Calculations on CsPt5PbTe2 (Cmmm) with r²SCAN yield a surface energy for the energetically favored orientation and termination of 0.24 J m-2 and a Φ (lowest-energy face, lowest-energy termination) of 0.92 eV.

With r²SCAN, we obtain for BaSc2Zr2Sb2S (I4/mmm) a surface energy for the energetically favored orientation and termination of 0.31 J m-2.

With r²SCAN, we obtain for BaSc3Os2Ge (P4/nmm) a surface energy for the energetically favored orientation and termination of 0.25 J m-2 and a Φ (lowest-energy face, lowest-energy termination) of 1.75 eV.

With r²SCAN, we obtain for CsHf12B27 (P-3m1) a surface energy for the energetically favored orientation and termination of 0.02 J m-2 and a Φ (lowest-energy face, lowest-energy termination) of 1.31 eV.

With r²SCAN, we obtain for Ba8Ta7O24 (P-3m1) a surface energy for the energetically favored orientation and termination of 0.57 J m-2 and a Φ (lowest-energy face, lowest-energy termination) of 1.83 eV.

With r²SCAN, we obtain for KNa4Pt7Cu3 (C2/m) a surface energy for the energetically favored orientation and termination of 0.34 J m-2.

Calculations on Al8NbMo3N16H8 (P63/mmc) with GGA-PBEsol yield a surface energy for the energetically favored orientation and termination of 0.05 J m-2 and a Φ (lowest-energy face, lowest-energy termination) of 1.21 eV.

With r²SCAN, we obtain for CsTa3Se6 (P-62m) a surface energy for the energetically favored orientation and termination of 0.15 J m-2 and a Φ (lowest-energy face, lowest-energy termination) of 5.48 eV.

With r²SCAN, we obtain for SrLa3Cu2N4 (Amm2) a surface energy for the energetically favored orientation and termination of 0.66 J m-2 and a Φ (lowest-energy face, lowest-energy termination) of 1.79 eV.

Calculations on W12FeAl (Cmmm) (element: Al) with r²SCAN yield a surface energy for the energetically favored orientation and termination of 1.71 J m-2, a Φ (lowest-energy face, lowest-energy termination) of 4.54 eV and an Al fraction of the lowest-energy surface in top view of 63 %.

Calculations on BaLaSb (I4/mmm) with r²SCAN+rVV10 yield a surface energy for the energetically favored orientation and termination of 0.37 J m-2 and a Φ (lowest-energy face, lowest-energy termination) of 1.98 eV.

With r²SCAN+rVV10, we obtain for NdCoSi (P4/nmm) a surface energy for the energetically favored orientation and termination of 0.67 J m-2 and a Φ (lowest-energy face, lowest-energy termination) of 2.50 eV.

Calculations on Y4GaN3 (P63/mmc) with r²SCAN yield a surface energy for the energetically favored orientation and termination of 1.74 J m-2 and a Φ (lowest-energy face, lowest-energy termination) of 4.28 eV.

Calculations on La4Be61Si6 (P321) with r²SCAN yield a surface energy for the energetically favored orientation and termination of 1.14 J m-2, a Φ (lowest-energy face, lowest-energy termination) of 4.72 eV and a Si fraction of the lowest-energy surface in top view of 88 %.

Calculations on BaLaY4O8 (P21/m) with r²SCAN yield a surface energy for the energetically favored orientation and termination of 0.71 J m-2 and a Φ (lowest-energy face, lowest-energy termination) of 2.02 eV.

With r²SCAN, we obtain for Sc2N (R-3m) a surface energy for the energetically favored orientation and termination of 1.48 J m-2 and a Φ (lowest-energy face, lowest-energy termination) of 4.30 eV.